Simulation summary

## As-doped GaN (P63mc, 1.39% of N sites substituted, 6.1×10²⁰ cm⁻³), periodic array of neutral dopants, at the undoped r2SCAN lattice, no spin-orbit coupling
LAK on r²SCAN geometries results
remark: not checked against measurements
free-carrier-to-dopant ratio n_free/N_dop (carriers in host bands): 0.00

## amorphous mixed oxide of indium, gallium and zinc in the atomic proportions 1:4:1, Ga atom (bonded to 4 O at 1.82 to 1.88 Å) (the lower in coupling of 2 such), defect-free, quenched sample 7
HSE06 on r²SCAN geometries results
remark: such values missed their lab check; a learned potential made the glass; the sign means little, as η is near 1
⁷¹Ga NMR quadrupolar coupling parameter C_Q: 15.1 MHz

## dimolybdenum carbide [Pbcn], vacancy-mediated migration of Y, on Mo's site, paired with a vacancy of Mo, axes a < c < b
PBEsol on r²SCAN geometries results
remark: not checked against measurements; activation energies built on it missed their lab check
Em along [001]: 3.62 eV
upper bound on the 3D migration barrier: 3.74 eV
peak energy of the highest impurity–vacancy exchange step, measured from the most strongly bound impurity–vacancy pair: 3.01 eV

## alpha-quartz GeO2 [P3121], N on O's site next to interstitial H, charge +1, spin 1/2, about C1 symmetry, nucleus: N with 1 H at 1.04 Å and 2 Ge at 1.91 to 1.92 Å, part of the defect and with the most spin
PBEsol on HSE06 geometries results
isotropic part of the nitrogen-14 hyperfine tensor: 25.4 MHz
nitrogen-14 anisotropic hyperfine parameter (A∥ − a)/2: 36.7 MHz
¹⁴N nuclear quadrupole coupling constant: 2.39 MHz
Voronoi spin population of the atom: 0.728 electrons

## Ge(110) with one H on each top Ge atom, etch step (*Ge)(*GeH)2GeH + F(g) → (*Ge)(*GeH)2Ge• + HF(g) (F• taking H), 1.36 nm² cell
RPBE//r²SCAN+rVV10 results
remark: r2SCAN+rVV10 missed its lab check on barriers; a lower path may exist; no saddle was found; semilocal DFT tends to lower or remove radicals' barriers
effective activation energy Ea,eff (largest uphill climb from any state to a later one, desorption included): 0.04 eV

## sapphire (alumina), C_Al–Zn_Al, charge -1, spin 1/2, about C1 symmetry, nucleus: O with 1 C at 1.36 Å, 1 Zn at 2.02 Å and 2 Al at 2.06 to 2.15 Å, 1.36 Å from the atom with the most spin
HSE06 hybrid DFT results
isotropic ¹⁷O hyperfine constant A_iso: -16.4 MHz
anisotropic part b of the ¹⁷O hyperfine interaction (A∥ = a_iso + 2b): -14.4 MHz
e²qQ/h for ¹⁷O: -9.12 MHz
asymmetry of the EFG tensor: 0.19
Voronoi spin population of the atom: 0.072 electrons
l = 0 projected spin population in the atom's PAW sphere: 0.002 electrons

## a bilayer of SnSSe (Se-Sn-S from the bottom) on PtSe2 in AbC AcB stacking, sites lettered from the bottom, anions in capitals, strained to a common lattice
rev-vdW-DF2 results
remark: not checked against measurements; sensitive to the choice of valence shells
interlayer distance between facing atomic planes: 2.926 Å

## interstitial O at the coincidence interface of IrAl(110) with O-terminated α-quartz SiO2(0001), one solute atom per 1.27 nm², matched at 10:6 surface cells, rotated by 0°, SiO2 strained by 1.4% and -0.6%
r2SCAN meta-GGA results
remark: not checked against measurements; an idealized interface, with no sites tried inside the SiO2; the partner has distorted; may depend strongly on the coverage; the host has moments that may be an artifact
interstitial segregation energy from bulk IrAl at the lowest-energy segregation site (negative if exothermic): -4.02 eV

## N on O's site near the interface of amorphous HfO2 on amorphous InGaZn4O7, 6.5 Å into the amorphous InGaZn4O7 from interface 2, at a site bonded to 1 Ga + 1 In + 2 Zn, Fermi level at the VBM of amorphous InGaZn4O7, against N2 molecules and O2 molecules
HISS results
remark: one site in one model; includes a wider rearrangement of the stack; not converged with the cell's size; an unsure charge correction; not checked against measurements
formation energy for a defect charge of +5: -7.69 eV
formation energy for a defect charge of +4: -4.60 eV
formation energy for a defect charge of +3: -2.27 eV

## indium phosphide, Cr_In defect, neutral, 3 unpaired electrons, 1e20 defects/cm³
HSE06 (partly with r²SCAN force constants) + T-matrix and Boltzmann transport results
remark: the same calculation in r2SCAN missed its lab check; leaves out scattering by the defect's spin or reorientation; rough, as its electronic state depends on the k-points; rough, as an atom is too loosely held to be harmonic
average phonon-defect scattering rate at 0.5 THz due to the mass difference only: 0.013 ns⁻¹
average phonon-defect scattering rate at 1 THz due to the mass difference only: 0.25 ns⁻¹
average phonon-defect scattering rate at 1.5 THz due to the mass difference only: 1.8 ns⁻¹
average phonon-defect scattering rate at 2 THz due to the mass difference only: 9.9 ns⁻¹
average phonon-defect scattering rate at 3 THz due to the mass difference only: 57 ns⁻¹

## TiO2 [I41/amd], anatase structure, in tension along [001], other stresses relaxed
r2SCAN meta-GGA results
[100] lateral strain at a longitudinal tensile strain of 15%: -4.4 %

## single Sc-for-Al substitution 4.3 Å under the mixed Al–Rh termination of RhAl(110)
rev-vdW-DF2 results
z(Sc) − z(top atoms of clean surface): -4.28 Å
distance of Sc from the ideal lattice position: 0.03 Å
shortest Sc–Rh distance: 2.61 Å
shortest Sc–Al distance: 3.00 Å
Bader net atomic charge Q(Sc): 1.43 e
Δr_max (host atoms): 0.10 Å

## wurtzite GaN [P63mc], Sc on Ga's site next to a vacancy of Ga, charge 0, spin 3/2, about Cs symmetry, nucleus: N with 3 Ga at 1.92 to 1.94 Å, with the most spin, mean of 2 alike
HSE06 hybrid DFT results
isotropic part of the nitrogen-14 hyperfine tensor: 12.3 MHz
nitrogen-14 anisotropic hyperfine parameter (A∥ − a)/2: 12.4 MHz
¹⁴N nuclear quadrupole coupling constant: 4.01 MHz
asymmetry of the EFG tensor: 0.04
Voronoi spin population of the atom: 0.820 electrons
l = 0 projected spin population in the atom's PAW sphere: 0.023 electrons

## HfZrO4 [Pc], W on Hf's site, polar orthorhombic phase, Hf and Zr in alternate (001) planes, charge -2, spin 1, about C1 symmetry, nucleus: O with 2 Zr at 1.99 to 2.10 Å and 1 W at 2.07 Å, 2.07 Å from the atom with the most spin
r²SCAN on HSE06 geometries results
remark: this charge is never the stable one; in a test radical the isotropic part was over 25% off the all-electron value
isotropic ¹⁷O hyperfine constant A_iso: -5.73 MHz
anisotropic part b of the ¹⁷O hyperfine interaction (A∥ = a_iso + 2b): 2.64 MHz

## α-cristobalite SiO2(101) with a single-silanol density of 4.9 nm⁻², reaction Sn-O-H* + InMe3 → Sn-O-InMe2* + CH4 (next cycle's ligand exchange; following O-H* + SnCl4 → O-SnCl3* + HCl and then O-SnCl3* + H2O → O-SnCl2(OH)* + HCl and then O-SnCl2(OH)* + H2O → O-SnCl(OH)2* + HCl and then O-SnCl(OH)2* + H2O → O-Sn(OH)3* + HCl; the grafted Sn is bonded to one O and one OH of the surface), 1.63 nm² cell
transition-state theory on HSE06-D3(BJ)//r²SCAN+rVV10 results
remark: r2SCAN+rVV10 missed its lab check on barriers; other bonds change too; the starting surface has a lower form
log10 k for the surface reaction of the adsorbed reactant (k in s⁻¹, 300 °C): 6.9
log10 k for the surface reaction of the adsorbed reactant (k in s⁻¹, 400 °C): 7.6

## zinc telluride, V_Te defect, in its lowest form at each charge
r2SCAN meta-GGA results
remark: not checked against measurements
relaxation volume in charge state +2 with the Fermi level at the valence band maximum: 30.5 Å^3
relaxation volume in charge state +2 with the Fermi level at the conduction band minimum: 62.8 Å^3
biaxial strain coefficient of the formation energy ((001) plane, tensile strain positive) in charge state +2, Fermi energy at the valence-band maximum: -87 meV/%
strain derivative of the defect formation energy under uniaxial tension along [110], charge state +2, Fermi level at the VBM: -43 meV/%

## BAs (F-43m) with Be on 1.56% of the B sites (5.7×10²⁰ cm⁻³), periodic array of neutral dopants, at the undoped r2SCAN lattice, no spin-orbit coupling
HSE06 on r²SCAN geometries results
remark: not checked against measurements
distance of EF below the VB edge (undoped host, equal number of holes, jellium countercharge): 0.253 eV

## zirconium nitride [Fm-3m], vacancy-mediated migration of Mg, on Zr's site, paired with a vacancy of Zr
RPBE on r²SCAN geometries results
remark: not checked against measurements; activation energies built on it missed their lab check
activation energy for migration in three dimensions: 3.85 eV
peak energy of the highest impurity–vacancy exchange step, measured from the most strongly bound impurity–vacancy pair: 2.11 eV

## aluminum nitride, Ti_Al–H_i, charge -1, spin 1/2, about Cs symmetry, nucleus: Al with 4 N at 1.85 to 1.91 Å, 3.25 Å from the atom with the most spin, mean of 2 alike
HSE06 hybrid DFT results
quadrupole coupling constant CQ(²⁷Al): -3.40 MHz
asymmetry of the EFG tensor: 0.61
Voronoi spin population of the atom: 0.003 electrons
l = 1 component of the spin population in the atom's PAW sphere: 0.001 electrons

## HCOOH* → HCO* + OH* on the Ir(211) surface with 1.6 (Cp) nm⁻² preadsorbed, 1.82 nm² cell
optB88-vdW//rev-vdW-DF2 results
remark: the same calculation in rev-vdW-DF2 missed its lab check on clean surfaces' barriers; any barrier to entering the layer is left out
apparent activation barrier, referenced to the gas-phase reactant: -0.67 eV

## amorphous In-Ga oxide (In:Ga = 1:2), O atom (bonded to 1 In and 2 Ga at 1.91 to 2.10 Å), defect-free, quenched sample 3
HSE06 on r²SCAN geometries results
remark: such values missed their lab check; a learned potential made the glass
NQCC C_Q for ¹⁷O: 3.56 MHz

## aqueous conversion of [Cu(C6H6NO6)(H2O)2]⁻ (octahedral, doublet, ligand bound by 1 amine N and 3 carboxyl O) to [Cu(C6H6NO6)(H2O)]⁻ (trigonal bipyramidal, doublet, ligand bound by 1 amine N and 3 carboxyl O), balanced by liquid water; ligand, in any protonation state: nitrilotriacetate
PBE0-D3(BJ)/SMD//B3LYP-D4 with no outer waters results
remark: not checked against measurements
ΔG°(25 °C): -9.3 kJ mol⁻¹

## amorphous In-Ga-Zn oxide (In:Ga:Zn = 3:1:1), O atom (bonded to 2 In and 3 Zn; to 1 In and 3 Zn without the defect; 3.87 Å from the defect) at an O vacancy holding two H (charge +2; as one H on metal and a hydroxyl; the missing O was bonded to 1 In and 2 Ga; nearest metals Ga at 1.9 Å, Ga at 2.2 Å, In at 2.8 Å, In at 3.4 Å and In at 3.5 Å)
r2SCAN meta-GGA results
remark: not checked against measurements; a learned potential made the glass; without the cell's charged background, about 0.2 eV higher per unit of positive charge; with the core hole its sign may differ
initial-state ΔBE(O 1s) vs. the O mean in the defect-free film: -0.30 eV
initial-state ΔBE(O 1s) vs. the same atom without the defect: 0.01 eV

## adsorbate-free Ta(110), surface Ta atom (bonded to 10 Ta, and to B of the adsorbate; level with the adsorbate-free surface's top heavy atom) beside the adsorbed product of the step BH3 → BH2* + H*, coverage 0.81 per nm²
r²SCAN+rVV10 results
remark: the product may have lower forms
length of the shortest tantalum–tantalum bond: 2.78 Å
largest bonded Ta–Ta distance: 3.33 Å
substrate–adsorbate bond distance d(Ta–B): 2.76 Å

## the aqueous oxidation of the Si-Ge bond of Si(OH)F2-GeH3 (a cluster model of SiGe) by HO2⁻, 3 further explicit waters, etchant at 1 mol/L, multistep oxidation
ωB97M-V/C-PCM//B3LYP-D4 results
remark: this method missed its lab check; another of the molecules may react from a side branch more easily; rough, as its top isn't a saddle; ωB97M-V's barriers for Ge and SiGe are far above those from measured etch rates
Gibbs free energy barrier at 25 °C (largest rise from the reactants or any preceding minimum): 51.2 kJ mol⁻¹
decadic logarithm of the Eyring–Polanyi rate per bond in s⁻¹ at 25 °C with etchant at 1 mol dm⁻³: 3.8

## cubic boron nitride, Ti_B defect, net spin 0 μB at charge +1 and 1 μB at charge 0
r2SCAN meta-GGA results
remark: this method missed its lab check
transition level ε(+1/0) measured from the VBM: 2.91 eV
transition level ε(+1/0) measured down from the CBM: 2.08 eV

## zirconium diboride [P6/mmm], interstitial Nb (Nb_i) diffusion
r2SCAN meta-GGA results
q_Bader(Nb) at the transition state: 0.29 e
transition-state niobium magnetic moment: 0 μB
transition-state relaxation volume: 29.7 Å^3
minimum Nb-B distance at the transition state: 1.93 Å
minimum Nb-Zr distance at the transition state: 2.11 Å

## V_Si defect near SiO2-covered Si(001) (model 2), 2.7 Å into the Si from interface 1
TASK results
remark: one site in one model; shallow levels aren't counted; includes a wider rearrangement of the stack
charge state of lowest formation energy with EF at the silicon valence band edge: 0.00 e
stable charge state at the Si CBM: -1 e

## amorphous mixed oxide of indium, gallium and zinc in the atomic proportions 2:1:1, Ga atom (bonded to 4 O; 2.25 Å from the defect) at interstitial H (charge -1; as a hydroxyl; nearest metals Ga at 2.2 Å, Zn at 2.3 Å, In at 2.4 Å, In at 3.0 Å and In at 3.0 Å)
r2SCAN meta-GGA results
remark: such values missed their lab check; a learned potential made the glass; it may ionize in a larger cell; metals trap two of the electrons, and in HSE06 such forms are almost never as stable as charge +1
⁷¹Ga NMR quadrupolar coupling parameter C_Q: 27.1 MHz
asymmetry ηQ of the quadrupole coupling tensor: 0.35

## magnesium fluoride [P42/mnm], rutile-type structure, in shear on (010) along [001], other stresses relaxed
DFT (PBEsol) results
true shear stress τ at γ = 38.5%: 12.6 GPa
true shear stress τ at γ = 40.2%: 12.2 GPa
true shear stress τ at γ = 42%: 11.4 GPa

## loss of one I atom from adsorbed SiBr2I2 to the surface, forming SiBr2I* and I*, on Si-terminated Mo5Si3(110)
optB88-vdW//rev-vdW-DF2 results
remark: not checked against measurements
surface reaction energy ΔE, each adsorbate in its own cell: -0.48 eV

## surface reaction SiBr2Cl2* → SiBrCl2* + Br* over ZrSi2(021), Si-terminated, axes c < a < b
optB88-vdW//rev-vdW-DF2 results
remark: not checked against measurements
surface reaction energy ΔE, each adsorbate in its own cell: -1.75 eV